Crystal	Space group	measured	Method	Result
alpha-magnesium bismuthide	-	Mg3Bi2 (amorphous): optical gap = 0.42 eV (film, annealed at 200 K, 40.4 at.% Bi, optical absorption)	r²SCANh	theoretical energy gap 0.57 eV
V6O13	C2/m	formation enthalpy = -4440.5 kJ/mol, or -2.4223 eV/atom (298 K)	SCAN	formation energy from the elements -2.63 eV atom⁻¹
otavite (cadmium carbonate)	-	-	PBEsol	elastic stiffness constant C33 102 GPa; elastic stiffness constant C44 33.9 GPa; elastic stiffness constant C66 44.3 GPa
Mg3Al2Si3O12 garnet	-	band gap = 8.7 eV (pyrope, 300 K, normal-incidence specular reflectance)	SCAN	theoretical energy gap 6.06 eV